L10 VIr (P4/mmm), (001)-plane biaxial strain: +1.5%, cell clamped out of plane / DFT-PBEsol / computed VBM–CBM gap: 0.00 eV